SnZrF₆ (P2/c), conduction-band electrons | HSE06 + spin-orbit coupling | Seebeck coefficient at 600 K (doping 1e+18 per cm³): -673 μV/K | Seebeck coefficient at 600 K (doping 1e+19 per cm³): -475 μV/K | Seebeck coefficient at 600 K (doping 1e+20 per cm³): -282 μV/K | Seebeck coefficient at 600 K (doping 1e+21 per cm³): -106 μV/K
Li₃B₇O₁₂ (P1̄), holes | r2SCAN + spin-orbit coupling (remark: The holes are so heavy that they may hop rather than move in bands, which the calculation assumes) | Seebeck coefficient at 600 K (doping 1e+18 per cm³): 751 μV/K | Seebeck coefficient at 600 K (doping 1e+19 per cm³): 552 μV/K | Seebeck coefficient at 600 K (doping 1e+20 per cm³): 353 μV/K | Seebeck coefficient at 600 K (doping 1e+21 per cm³): 150 μV/K
SnHfBa₂O₆ (Fm3̄m), conduction-band electrons | HSE06 + spin-orbit coupling | Seebeck coefficient at 600 K (doping 1e+18 per cm³): -473 μV/K | Seebeck coefficient at 600 K (doping 1e+19 per cm³): -282 μV/K | Seebeck coefficient at 600 K (doping 1e+20 per cm³): -145 μV/K | Seebeck coefficient at 600 K (doping 1e+21 per cm³): -67 μV/K
ordered ZnSe₀.₂₅S₀.₇₅ (R3m), holes | HSE06 + spin-orbit coupling | Seebeck coefficient at 600 K (doping 1e+18 per cm³): 529 μV/K | Seebeck coefficient at 600 K (doping 1e+19 per cm³): 332 μV/K | Seebeck coefficient at 600 K (doping 1e+20 per cm³): 151 μV/K | Seebeck coefficient at 600 K (doping 1e+21 per cm³): 60 μV/K
NbSeBr3 (P2/c), electrons | HSE06 + spin-orbit coupling | Seebeck coefficient at 600 K (doping 1e+18 per cm³): -679 μV/K | Seebeck coefficient at 600 K (doping 1e+19 per cm³): -481 μV/K | Seebeck coefficient at 600 K (doping 1e+20 per cm³): -286 μV/K | Seebeck coefficient at 600 K (doping 1e+21 per cm³): -102 μV/K
ThNCl (P4/nmm), holes | r2SCAN + spin-orbit coupling | Seebeck coefficient at 600 K (doping 1e+18 per cm³): 770 μV/K | Seebeck coefficient at 600 K (doping 1e+19 per cm³): 571 μV/K | Seebeck coefficient at 600 K (doping 1e+20 per cm³): 373 μV/K | Seebeck coefficient at 600 K (doping 1e+21 per cm³): 178 μV/K
Ga2Te2Se (Cc), holes | HSE06 + spin-orbit coupling | Seebeck coefficient at 600 K (doping 1e+18 per cm³): 538 μV/K | Seebeck coefficient at 600 K (doping 1e+19 per cm³): 344 μV/K | Seebeck coefficient at 600 K (doping 1e+20 per cm³): 181 μV/K | Seebeck coefficient at 600 K (doping 1e+21 per cm³): 68 μV/K
K₃MoO₇P (C2/m), holes | HSE06 + spin-orbit coupling (remark: The holes are so heavy that they may hop rather than move in bands, which the calculation assumes) | Seebeck coefficient at 600 K (doping 1e+18 per cm³): 758 μV/K | Seebeck coefficient at 600 K (doping 1e+19 per cm³): 560 μV/K | Seebeck coefficient at 600 K (doping 1e+20 per cm³): 361 μV/K | Seebeck coefficient at 600 K (doping 1e+21 per cm³): 154 μV/K
Rh₄GaLiO₈ (F4̄3m), conduction-band electrons | HSE06 + spin-orbit coupling | Seebeck coefficient at 600 K (doping 1e+18 per cm³): -605 μV/K | Seebeck coefficient at 600 K (doping 1e+19 per cm³): -408 μV/K | Seebeck coefficient at 600 K (doping 1e+20 per cm³): -217 μV/K | Seebeck coefficient at 600 K (doping 1e+21 per cm³): -73 μV/K
terbium arsenide (Fm3̄m), conduction-band electrons | HSE | Seebeck coefficient at 600 K (doping 1e+18 per cm³): -10 μV/K | Seebeck coefficient at 600 K (doping 1e+19 per cm³): -10 μV/K | Seebeck coefficient at 600 K (doping 1e+20 per cm³): -12 μV/K | Seebeck coefficient at 600 K (doping 1e+21 per cm³): -25 μV/K
SnAuPr (P6₃mc), holes | HSE | Seebeck coefficient at 600 K (doping 1e+18 per cm³): -20 μV/K | Seebeck coefficient at 600 K (doping 1e+19 per cm³): -19 μV/K | Seebeck coefficient at 600 K (doping 1e+20 per cm³): -7 μV/K
Sc₂Pt₂O₇ (Fd3̄m), conduction-band electrons | r2SCAN + spin-orbit coupling | Seebeck coefficient at 600 K (doping 1e+18 per cm³): -650 μV/K | Seebeck coefficient at 600 K (doping 1e+19 per cm³): -452 μV/K | Seebeck coefficient at 600 K (doping 1e+20 per cm³): -258 μV/K | Seebeck coefficient at 600 K (doping 1e+21 per cm³): -93 μV/K
strontium borohydride (Pbcn), conduction-band electrons | HSE06 + spin-orbit coupling | Seebeck coefficient at 600 K (doping 1e+18 per cm³): -668 μV/K | Seebeck coefficient at 600 K (doping 1e+19 per cm³): -471 μV/K | Seebeck coefficient at 600 K (doping 1e+20 per cm³): -278 μV/K | Seebeck coefficient at 600 K (doping 1e+21 per cm³): -113 μV/K
bismuth copper oxytelluride (P4/nmm), conduction-band electrons | r2SCAN + spin-orbit coupling (remark: The undoped crystal's own electrons and holes change the coefficient by 10 μV/K or more up to 10²⁰ per cm³ at 300 K, up to 10²⁰ at 600 K and up to 10²¹ at 900 K, and the second set's often at heavier doping and lower temperature too. Those values, of which some even have their sign reversed, hang on the overlap, and on giving electrons and holes the same relaxation time. r2SCAN can close a real gap. HSE06 gives these bands a gap of 0.20 eV) | Seebeck coefficient at 600 K (doping 1e+18 per cm³): -12 μV/K | Seebeck coefficient at 600 K (doping 1e+19 per cm³): -17 μV/K | Seebeck coefficient at 600 K (doping 1e+20 per cm³): -66 μV/K | Seebeck coefficient at 600 K (doping 1e+21 per cm³): -74 μV/K
Sr2SiO4 (Fddd), electrons | HSE06 + spin-orbit coupling | Seebeck coefficient at 600 K (doping 1e+18 per cm³): -475 μV/K | Seebeck coefficient at 600 K (doping 1e+19 per cm³): -280 μV/K | Seebeck coefficient at 600 K (doping 1e+20 per cm³): -111 μV/K
LaGeS₃ (P2₁/c), holes | r2SCAN + spin-orbit coupling | Seebeck coefficient at 600 K (doping 1e+18 per cm³): 614 μV/K | Seebeck coefficient at 600 K (doping 1e+19 per cm³): 416 μV/K | Seebeck coefficient at 600 K (doping 1e+20 per cm³): 226 μV/K | Seebeck coefficient at 600 K (doping 1e+21 per cm³): 81 μV/K